First-principles data

RPBE gives AlInGa6Sb6As2 [Imm2] (remark: doubtful: it includes the strain energy of another functional's geometry) a mixing energy relative to InGa3Sb3As and AlGa3Sb3As in the Amm2 structure of 1.788 meV/atom.